Simulation summary

Within HSE06, Zr on Mg's site in MgO (Fm-3m) (charge 0, spin 1, about D4h symmetry, nucleus: Mg with 6 O at 2.10 to 2.13 Å, 3.0 Å from the atom with the most spin, mean of 8 alike) (remark: the isotropic part lacks core polarization) is found to have a principal ²⁵Mg hyperfine value (smallest in size) of 0.13 MHz, a principal ²⁵Mg hyperfine value (middle in size) of 0.73 MHz and a principal ²⁵Mg hyperfine value (largest in size) of 0.75 MHz.
Within rev-vdW-DF2, Cl adsorbed on Ta(110) (1.6 × 10¹⁴ Cl atoms/cm², lowest-energy position) is found to have a largest displacement of a host atom of 0.09 Å and a strain energy of the host lattice of 0.10 eV.
Within LAK on r²SCAN geometries, an O atom (bonded to 2 In and 1 Ga; 2.54 Å from the defect) at interstitial H (charge +1; as a hydroxyl; nearest metals Ga at 2.5 Å, In at 2.6 Å, In at 2.6 Å, In at 2.9 Å and In at 3.1 Å) in amorphous indium gallium zinc oxide with an atomic ratio of In:Ga:Zn = 5:1:3 (remark: such values missed their lab check; a learned potential made the glass) is found to have a quadrupole coupling C_Q of ¹⁷O of 4.67 MHz.
Within LAK on r²SCAN geometries, an O atom (of a hydroxyl; neighbours Ga at 1.85 Å (which has 4 O), Zn at 2.11 Å (5 O); H at 0.980 Å; 0.98 Å from the defect) at interstitial H (charge -1; as a hydroxyl; nearest metals Ga at 2.3 Å, Zn at 2.5 Å, Zn at 2.8 Å, Ga at 2.9 Å and In at 2.9 Å) in amorphous indium gallium zinc oxide with an atomic ratio of In:Ga:Zn = 2:3:1 (remark: such values missed their lab check; a learned potential made the glass; it may ionize in a larger cell; metals trap two of the electrons, and in HSE06 such forms are almost never as stable as charge +1; the sign means little, as η is near 1) is found to have a quadrupole coupling C_Q of ¹⁷O of -6.24 MHz and a field-gradient asymmetry η of 0.91.
The W_Hf-H_i associate in monoclinic HfO2 (P21/c, #14) (charge -1, spin 1, about C1 symmetry, nucleus: Hf with 7 O at 2.03 to 2.27 Å, 3.3 Å from the atom with the most spin) was studied in PBEsol on HSE06 geometries (remark: hardly checked against measurements for such a metal; the isotropic part lacks core polarization), where its isotropic ¹⁷⁷Hf hyperfine coupling a equals 13.5 MHz and its axial ¹⁷⁷Hf hyperfine coupling b (A∥ = a + 2b) equals 0.39 MHz.
Within ωB97X-D3(BJ), the gas-phase protonolysis TS for Hf(OH)Cl3 + H2O → Hf(OH)2Cl2 + HCl (reaction path with 2S+1 = 1) is found to have a H-Cl distance (forming bond) of 1.40 Å and a H-Cl Mayer bond order (forming bond) of 0.71.
Within PBEsol, polar orthorhombic HfO2 (space group Pca2_1) with 3.12% of the cations replaced by Sr and 3.12% by Mo (zero external stress, single Hf30SrMoO64 SQS cell, concerted ferroelectric switching via tetragonal geometry) (remark: the same calculation in r2SCAN+rVV10 missed its lab check; real films switch at far lower fields) is found to have an intrinsic coercive field from the path's steepest slope (forward) of 13.4 MV/cm and an intrinsic coercive field from the path's steepest slope (backward) of 12.2 MV/cm.
Within harmonic transition-state theory on optB88-vdW//rev-vdW-DF2, the reaction Co(tmeda)Cl2* → Co(CH3N(CH2)CH2CH2N(CH3)CH3)Cl2* + H* on Co/Si-terminated CoSi(100) precovered with 2.6 N(CH3)2 per nm² (1.56 nm² cell, tmeda: tetramethylethylenediamine) (remark: the same calculation in rev-vdW-DF2 missed its lab check on clean surfaces' barriers; the barrier may be far too high, as the path may not begin at the reactant's lowest pose; any barrier to entering the layer is left out; may be too fast, as any rise to the separated fragments isn't counted) is found to have a log10 of the reaction probability per collision from the gas (300 °C, if the layer doesn't block it) of -2.2.
A surface F atom (bonded to Mo of the adsorbate; 2.6 Å above the adsorbate-free surface's top heavy atom) beside reacted MoO2Cl2 (turned into Cl2FMoO2 (with F from the slab, on F and Ga)) on GaN(10-10), with one F on each top Ga and one H on each top N (areal coverage of 1.01 per square nanometer) was studied in PBEsol ΔSCF on r²SCAN+rVV10 geometries (remark: its lab check passed, but had no case like this; other products may be lower), where its core-level F 1s binding energy (from the vacuum level of the adsorbate-free surface, calibrated to one measured line) equals 690.34 eV.
The band of the bend of OH bonded to Si (mixed with the Si-O stretch of OH bonded to Si; motion of the slab's own bonds; 2 modes per cell) at the reacting site after the step O-H* + MoO2Cl2 → O-MoO2Cl* + HCl on Si0.5Ge0.5(100), with OH on each dimer's Si and H on its Ge, on alternate sides of the row (supercell cross-section 1.2 nm²) was studied in r²SCAN+rVV10 (remark: one random arrangement of the alloy; the product may have lower forms), where its share of the named motion in the band equals 58 %.
NiSi2 (Fm-3m, #225) (CaF2 prototype, tensile axis ∥ [111], all other σij = 0) was studied in r2SCAN (remark: past the first instability in r2SCAN), where its strain energy (at 27.5% tensile strain) equals 351.5 meV/atom, its strain energy (at 30% tensile strain) equals 399.7 meV/atom and its strain energy (at 32.5% tensile strain) equals 446.5 meV/atom.
Gd_C in 3C-SiC (F-43m, #216) (charge state +3, Gd relaxed off-center) was studied in HSE06 (partly with r²SCAN force constants) + T-matrix (remark: not checked against measurements; the defect's scattering is probably a little low; a charged defect's resonance can depend on the cell's size; from a small supercell, whose images affect the defect strongly), where its lowest resonant phonon-scattering frequency (sharp or broad, from the scattering phase shifts) equals 1.9 THz.
One impact of a neutral 50 eV Ar atom on clean Ru(0001) surface (at normal incidence, aiming point 0.1 Å from the highest Ru atom, line of incidence 0.10 Å from surface Ru and 1.48 Å from Ru at a depth of 2.0 Å, substrate at 0 K, when the force on the projectile peaks) was studied in r²SCAN+rVV10 on r²SCAN geometries (remark: not checked against measurements; one trajectory, not a mean), where its potential energy (relative to the slab at rest and the projectile far away) equals 36.65 eV.
The Ca_Zr-N_O associate in monoclinic ZrO2 (P21/c, #14) (charge +3, at a 3-fold site of O, C1 symmetry, local vibrational mode: the highest of 3, mainly a stretch of O-N) was studied in RPBE at r²SCAN's lattice (remark: its lab check passed, but had no case like this; the structure may be metastable in r2SCAN), where its harmonic wavenumber equals 1338 cm-1.
Hf diffusion along the Cu(111)/Ta-terminated WC-type TaN(0001) coincidence interface (4:3 lattice match, 30° rotation, strains of -0.6% and -0.6% in TaN) was studied in r2SCAN (remark: this method missed its lab check; an idealized interface; may depend on the cell's width), where its migration barrier of the pair of substitutional Hf and a vacancy on Cu sites (along [-101]) equals 0.88 eV, its migration barrier of the pair of substitutional Hf and a vacancy on Cu sites (along [1-21]) equals 0.88 eV, its migration barrier of the Hf interstitial or interstitialcy (along [-101]) equals 1.53 eV and its migration barrier of the Hf interstitial or interstitialcy (along [1-21]) equals 1.53 eV.
a freestanding Hf0.5Zr0.5O2 membrane with (100) faces and 12 cation layers, derived from the tetragonal P42/nmc polymorph (3.6 x 3.6 x 5.2 Å reference cell for hkl, interleaved Hf and Zr planes, uncovered surfaces) was studied in r²SCAN+rVV10 (remark: not checked against measurements), where its mean bond length of O bound to 3 cations (at the surface) equals 2.15 Å and its mean Bader charge of O bound to 3 cations (at the surface) equals -1.32 e.
Ca/Nb co-substituted wurtzite GaN with cation-site fractions of 8.33% Ca and 4.17% Nb (stress-free, Ga42Ca4Nb2N48 SQS supercell, one configuration, monodomain) was studied in HSE06 (remark: the same calculation in r2SCAN+rVV10 missed its lab check), where its piezoelectric constant d33 equals 4.4 pm/V, its piezoelectric constant d31 equals -2.0 pm/V, its piezoelectric constant d15 equals -3.2 pm/V and its piezoelectric constant d33,f of a clamped film (along c) equals 3.07 pm/V.
Within PBEsol ΔSCF on HSE06 geometries, an O atom (bonded to 1 H at 0.98 Å and 2 Al at 1.82 to 1.91 Å; bonded to the added H; 1.8 Å into the amorphous Al2O3 from the interface) at an O vacancy with added 2 H (charge +4; 1.6 Å into the amorphous Al2O3 from the interface) in a stack of a-Al2O3 on a-InGaZn4O7 (remark: atoms' shifts narrowly missed their lab check; one small model of the interface; includes a wider rearrangement of the stack; atoms move off their sites; the passivant doesn't stay bonded at the defect) is found to have a core-level O 1s binding-energy shift (relative to the mean line inside the amorphous Al2O3 without the defect) of 2.92 eV, an initial-state part of the O 1s shift (relative to the mean line inside the amorphous Al2O3 without the defect) of 2.71 eV and a final-state (screening) part of the O 1s shift (relative to the mean line inside the amorphous Al2O3 without the defect) of 0.21 eV.
Cl on O's site next to Mg on Al's site in α-Al2O3 (R-3c) (charge +1, spin 1/2, about C1 symmetry, nucleus: O with 3 Al at 1.86 to 2.02 Å, with the most spin) was studied in HSE06 (remark: this charge is never the stable one), where its principal ¹⁷O hyperfine value (smallest in size) equals 54.1 MHz, its principal ¹⁷O hyperfine value (middle in size) equals 54.5 MHz, its principal ¹⁷O hyperfine value (largest in size) equals -263 MHz and its core-polarization part of the isotropic ¹⁷O hyperfine coupling equals 89.2 MHz.
A free-standing 0.57 nm thick (001) film of TaP (I41md) (4 atomic layers, unlike faces with the top one Ta-terminated, with 9 O atoms/nm² adsorbed in an ordered layer on the top face, 300 K, current along the more conductive in-plane <100> axis) was studied in RPBE on rescaled r²SCAN geometries (remark: not checked against measurements; for the clean film: functionals differ widely on its moments), where its ratio to the clean film's ballistic conductance (along the same crystal direction) equals 0.814.
Within HSE06 on r²SCAN geometries, an O atom (bonded to 2 In and 2 Zn; 2.72 Å from the defect) at interstitial H (charge -1; as a hydroxyl; nearest metals Ga at 2.3 Å, Zn at 2.5 Å, In at 2.6 Å, In at 2.8 Å and Zn at 2.8 Å) in amorphous In-Ga-Zn oxide (In:Ga:Zn = 3:1:2) (remark: such values missed their lab check; a learned potential made the glass; it may ionize in a larger cell; metals trap two of the electrons, and in HSE06 such forms are almost never as stable as charge +1) is found to have a quadrupole coupling C_Q of ¹⁷O of -2.35 MHz.
An O atom (of a hydroxyl; neighbours In at 2.23 Å (which has 6 O), In at 2.26 Å (5 O), In at 2.28 Å (5 O); H at 0.984 Å; 0.98 Å from the defect) at interstitial H (charge +1; as a hydroxyl; nearest metals In at 2.4 Å, In at 2.6 Å, Zn at 2.8 Å, In at 2.8 Å and In at 2.8 Å) in amorphous indium zinc oxide with an atomic In:Zn ratio of 5:1 was studied in LAK with a full core hole on r²SCAN geometries (remark: such values missed their lab check; a learned potential made the glass), where its shift of the onset of the O K-edge absorption (relative to the same atom without the defect) equals 2.31 eV and its shift of the centroid of the O K-edge absorption (relative to the same atom without the defect) equals 1.06 eV.
An N atom (bonded to 4 Ga at 1.92 to 1.97 Å; 3.2 Å from the defect's centre; 4.2 Å into the GaN from the interface at the Ga face (0001) of GaN) at an N vacancy (charge -1; 4.2 Å into the GaN from the interface at the Ga face (0001) of GaN) in a stack of pseudomorphic Al0.25Ga0.75N on GaN(0001) was studied in PBEsol ΔSCF on HSE06 geometries (remark: atoms' shifts narrowly missed their lab check; one small model of the interface; the alloy is an ordered stand-in), where its core-level N 1s binding-energy shift (relative to the same atom without the defect) equals -0.56 eV, its initial-state part of the N 1s shift (relative to the same atom without the defect) equals -0.44 eV and its final-state (screening) part of the N 1s shift (relative to the same atom without the defect) equals -0.12 eV.
An O atom (in C11H10Co2O5; bonded to C; O-C 1.14 Å) of the adsorbed product of the step CCTBA → CO* + C11H10Co2O5* (CCTBA dissociates at its Co-C bond) on clean Cu(111) surface (areal coverage of 1.14 per square nanometer) was studied in r²SCAN ΔSCF on r²SCAN+rVV10 geometries (remark: its lab check passed, but had no case like this; the product may have lower forms; a charge-transfer final state, so the main line may lie higher), where its core-level O 1s binding energy (from the Fermi level, calibrated to one measured line) equals 533.10 eV.